Simulation summary

formula & system & theory & r(Cu–O), ligand carbonyl [Å] & shortest bond distance between copper and an aqua ligand [Å] & length of the longest copper–water bond [Å] \\
\hline
aqueous [Cu(C5HF6O2)(H2O)4]⁺ & octahedral, doublet, ligand bound by 2 carbonyl O; ligand, in any protonation state: hexafluoroacetylacetonate & B3LYP-D4/C-PCM with no outer waters & 1.973 & 2.035 & 2.353 \\